Calculated properties

HfRb2S3 (space group C2/m, No. 12) | r²SCAN | density: 4.52 g/cm³ | energy above competing phases: 76 meV/atom | cohesive energy: 4.45 eV/atom
KBeF3 (space group P21) | HSE06 | calculated least direct gap: 9.75 eV
Eu2RhPd (space group Pmma) | r²SCAN | volume: 24 Å³/atom
CsIO4 (space group I41/a, No. 88) | a fit to the RPA's screening (on r2SCAN's bands) | inverse range of the screening: 1.29 Å⁻¹